{"formula": "orthorhombic YWN3", "sg": "Pmc2_1", "case": "(010) surface, 17.7 Å thick", "xc": "DFT (r2SCAN)", "surface energy γ [J/m^2]": 1.09}
{"formula": "HfTi3C2N2", "sg": "P4mm", "case": "(110) surface, 10.9 Å film", "xc": "SevenNet-l3i5 (machine-learned potential)", "surface energy γ [J/m^2]": 1.50}
{"formula": "tetragonal ScZrGe", "sg": "P4/nmm", "case": "(001) surface, 22.5 Å thick", "xc": "rev-vdW-DF2", "remark": "doubtful: it includes the strain energy of another functional's geometry", "surface energy γ [J/m^2]": 1.09}
{"formula": "TiNiCuAl", "sg": "F-43m", "case": "(110) surface, 4.2 Å film", "xc": "hybrid DFT (HSE06)", "remark": "doubtful: it includes the strain energy of another functional's geometry", "surface energy γ [J/m^2]": 1.95}
{"formula": "tetragonal TiPt3", "sg": "I4/mmm", "case": "(100) surface, 9.7 Å thick", "xc": "MEAM (force field)", "surface energy γ [J/m^2]": 2.83}
{"formula": "tetragonal CaRuCoSi2", "sg": "I-4m2", "case": "(100) surface, 6.0 Å thick", "xc": "hybrid DFT (HSE06)", "remark": "doubtful: it includes the strain energy of another functional's geometry", "surface energy γ [J/m^2]": 2.05}
{"formula": "orthorhombic TiV5", "sg": "Cmmm", "case": "(100) surface, 4.3 Å thick", "xc": "optB88-vdW", "remark": "doubtful: it includes the strain energy of another functional's geometry", "surface energy γ [J/m^2]": 2.48}
{"formula": "hexagonal CaPt2", "sg": "P6_3/mmc", "case": "(10-10) surface, 4.6 Å thick", "xc": "DFT (PBEsol)", "surface energy γ [J/m^2]": 1.45}